Crystal; System; Functional; Smallest-magnitude principal value of the ¹³C hyperfine tensor [MHz]; Middle principal component of the carbon-13 HFC tensor (ordered by magnitude) [MHz]; ¹³C hyperfine tensor eigenvalue with the largest absolute value [MHz]; Core spin-polarisation contribution to the ¹³C Fermi contact term [MHz]
diamond (carbon); substitutional Fe, charge +1, spin 1/2, about D2d symmetry, nucleus: C with 3 C at 1.51 Å and 1 Fe at 1.75 Å, 1.75 Å from the atom with the most spin, mean of 4 alike; HSE06; -22.1; -23.4; -35.0; 9.55